4H-SiC (space group P6₃mc) with 0.781% of the Si atoms replaced by In (3.8×10²⁰ cm⁻³), periodic array of neutral dopants, site beside 4 C (hexagonal), at the undoped r2SCAN lattice, a competing form, moved to the site beside 4 C (quasi-cubic), site symmetry 3m / r²SCAN (remark: not checked against measurements) / energy relative to the preferred form with site symmetry 3m 0.04 eV / mean nearest-neighbor distance of In 2.127 Å / shortest nearest-neighbor distance of In 2.111 Å / longest nearest-neighbor distance of In 2.133 Å / displacement of In from the lattice site 0.02 Å / magnetic moment per dopant 0.26 μB